Computed values

r2SCAN+rVV10 run on Sn4SSe7, Bi on the Se site (site 7 of 7) in a sheet, on 1 of 21 sublattice sites (remark: doubtful) finished: E_vac − EF = 5.79 eV
r2SCAN+rVV10 run on BaCaZnP2 (space group Cmc2_1, orthorhombic) finished: cell volume per atom = 24.5 Å³/atom
hybrid DFT (HSE06) run on Ru2RhAl3 (space group P4/mmm), (110) surface, 6.3 Å film finished: computed band gap = 0.00 eV
hybrid DFT (HSE06) run on Cs2PdS2 (space group Immm, orthorhombic) finished: cell volume per atom = 29.4 Å³/atom
DFT-PBEsol run on Ta2GaC MAX phase (space group P63/mmc), Pb substituting for Ta, 1 in 16 finished: ΔE_sub = 5.21 eV
DFT (r2SCAN) run on Ti2Au (space group I4/mmm), neutral H interstitial, 27-atom cell finished: maximum host-atom displacement = 0.252 Å
DFT-PBEsol run on WCoNi2(100) (space group I4/mmm, tetragonal), film thickness 5.2 Å finished: E_vac − EF = 4.81 eV
hybrid DFT (HSE06) run on Cr3Si-type trimolybdenum silicide, Pt on the Si site, on 1 of 8 sublattice sites finished: N(E) within ~0.4 eV of EF = 0.403 states/eV per atom
PET-OMat-S (machine-learned potential) run on MgSc2Co (space group P4/mmm) (remark: without LO-TO splitting) finished: highest phonon wavenumber at q = 0 (without LO–TO splitting) = 251 cm^-1
DFT (r2SCAN) run on MgLa2Al (space group P4/mmm) finished: a = 3.847 Å, unit-cell parameter c = 8.010 Å, calculated density = 4.611 g cm⁻³, nearest-neighbor distance averaged over all atoms = 3.337 Å, smallest interatomic separation = 3.295 Å
DFT (r2SCAN) run on LaPdIn(10-10) (space group P-62m, hexagonal), film thickness 6.6 Å finished: nearest-neighbor distance averaged over all atoms = 2.889 Å, film thickness measured between the outermost atomic centers = 5.118 Å, smallest interatomic separation = 2.774 Å
hybrid DFT (HSE06) run on Zr2CoGe2(010) (space group C2/m, monoclinic), film thickness 7.9 Å finished: computed band gap = 0.00 eV
HISS run on BeAg2SnS4(100) (space group I-4, tetragonal), film thickness 8.4 Å finished: computed Eg^dir = 2.804 eV
r2SCAN+SOC run on TiNb2Pt (space group P4_2/mmc, tetragonal) finished: N(E) within ~0.4 eV of EF = 0.801 states/eV per atom
DFT (r2SCAN) run on Sc5As4S (space group I4/m, tetragonal), Sn on the As site, on 1 of 16 sublattice sites finished: N(E) within ~0.4 eV of EF = 0.204 states/eV per atom
MACE-MPA-0 (machine-learned potential) run on Cd2Hg2ZnSe4S (space group Cm, monoclinic) finished: transverse acoustic velocity vT in polycrystalline form = 1.538 km s⁻¹, θD^el = 169.1 K
HISS run on LiTiIrSi (space group F-43m, cubic) finished: computed max. energy gap near EF = 2.174 eV, computed electronic gap between occupied and empty levels = 2.174 eV
DFT (r2SCAN) run on Rb3KZn2Sn2 (space group Pm, monoclinic) finished: directional harmonic mean hole mass ⟨1/mh*⟩⁻¹ = 1.148 m0
DFT-PBEsol run on Pd8Al, (001) surface slab, ~8 Å thick, outermost Al replaced by In finished: N(E) within ~0.2 eV of EF = 1.213 states/eV per atom
DFT-PBEsol run on MgCd2ZnTe4 (space group P-42m) finished: computed band gap = 1.11 eV
DFT-PBEsol run on cementite-type Cr3C(001), film thickness 11.2 Å finished: computed band gap = 0.00 eV
mBEEF run on Zr2Nb3Fe (space group R-3m, rhombohedral) finished: N(E) within ~0.4 eV of EF = 0.906 states/eV per atom
DFT-PBEsol run on beta-zirconium monosilicide (space group Cmcm, orthorhombic), In on the Si site, on 1 of 12 sublattice sites finished: ΔE_sub = 1.84 eV
DFT-PBEsol run on CsICl6 (space group R-3m, rhombohedral) (remark: without LO-TO splitting) finished: highest phonon wavenumber at q = 0 (without LO–TO splitting) = 279 cm^-1
MACE-MPA-0 (machine-learned potential) run on Cr4SnS8 (space group F-43m, cubic) finished: longitudinal sound velocity vl (polycrystalline) = 4.494 km s⁻¹, transverse acoustic velocity vT in polycrystalline form = 2.355 km s⁻¹, θD^el = 289.1 K
rev-vdW-DF2 run on TiWMoAl9 (space group Fmm2), Zn substituting for Al (next to 8 Al, 1 Mo, 1 Ti and 2 W), 1 in 27 finished: N(E) within ~0.4 eV of EF = 0.320 states/eV per atom
DFT-PBEsol run on Ge3Si11C2 (space group P1), N substituting for C (next to 4 Si), 1 in 4 finished: N(E) within ~0.4 eV of EF = 0.160 states/eV per atom
r2SCAN+rVV10 run on TaNbMoAl9 (space group Cm, monoclinic) finished: N(E) within ~0.4 eV of EF = 0.186 states/eV per atom, spin polarization near the Fermi level = 16.04 %, maximum local spin moment = 0.505 Bohr magnetons
rVV10 run on Hf2Pt2Se3Te5 (space group P1), Fe substituting for Pt (site 2 of 2), 1 in 4 finished: ΔE_sub = 0.86 eV
vdW-DF-cx run on Y2CuAl7 (space group P4mm, tetragonal), neutral Al-site vacancy (site 1 of 5), calculated in a cell of 30 atoms finished: N(E) within ~0.4 eV of EF = 0.339 states/eV per atom
DFT (r2SCAN) run on Sc2RhZn(110) (space group Fm-3m, cubic), film thickness 11.5 Å finished: E_vac − EF = 3.69 eV
DFT-PBEsol run on Au6AgIn2, (100) surface slab, slab thickness of about 9 Å finished: a = 4.051 Å, b = 8.877 Å, nearest-neighbor distance averaged over all atoms = 2.800 Å, separation of the outermost nuclei along the surface normal = 7.612 Å